Calculated properties

Compound, Method, Conduction band discontinuity ΔE_c (positive if higher in GaSb) [eV], Valence band discontinuity ΔE_v (positive if higher in In0.75Ga0.25As) [eV], Theoretical energy gap of In0.75Ga0.25As [eV], Theoretical energy gap of GaSb [eV]
"In0.75Ga0.25As/GaSb heterostructure, (001) orientation, at the in-plane lattice constant of AlAs0.25Sb0.75", HSE06 + SOC, 0.935, -0.605, 0.319, 0.650